formula  system  functional  remark  result
substitution step from [MoO(OH)3(H2O)] + C2H5NO2 to [MoO(C2H4NO2)(OH)2(H2O)] + H2O in water  ligand, in any protonation state: glycinate  LC-ωPBE-D3(BJ)/SMD//B3LYP-D4 with no outer waters  not checked against measurements, and ωB97M-V/SMD's mean absolute error on binding constants is 9.3 log units  log Keq at 25 °C 3.8
In-Ga-Zn oxide (amorphous, 2:1:1 metal atomic ratio)  O atom (bonded to 3 In and 1 Ga; 2.92 Å from the defect) at an O vacancy with one H 2.1 Å away (charge -1; as H on metal; the missing O was bonded to 2 In and 1 Ga; the metals nearest to the vacant site are Ga at 1.5 Å, In at 1.7 Å, In at 2.3 Å, Ga at 3.8 Å and In at 3.9 Å)  r2SCAN  such values missed their lab check; a learned potential made the glass; metals trap two of the electrons, and in HSE06 such forms are almost never as stable as charge +1  nuclear quadrupole coupling constant C_Q of ¹⁷O 1.48 MHz; quadrupolar asymmetry 0.77